formula, system, functional, remark, vacuum level (VL) offset of the +P face with respect to the −P face [eV]
free-standing (001) slab of polar orthorhombic (Pca21) HfO₂ with 6 cation layers, "polar axis: c, cell area: 26 Å², positive face: N replaces O, negative face: H⁺ added, 1 of each per cell", PBEsol on r2SCAN+rVV10 geometries, not checked against measurements; sensitive to the arrangement of H, 0.53
free-standing (011) slab of polar orthorhombic (Pca21) ZrO₂ with 8 cation layers, "c-axis polarization, 3 HCl added to each side of the slab, in-plane cell area 38 Å²", r2SCAN on r2SCAN+rVV10 geometries, not checked against measurements; it may have no barrier to the lower form; some molecules are loosely bound and turn easily; sensitive to the arrangement of H; only metastable, -1.16
free-standing (100) slab of polar orthorhombic (Pca21) Hf₀.₅Zr₀.₅O₂ with 6 cation layers, "polar along c, Hf and Zr ordered in alternate layers, after adsorption of 1 HF on each face of the 26 Å² cell", LDA on r2SCAN+rVV10 geometries, not checked against measurements; sensitive to the arrangement of H, -0.19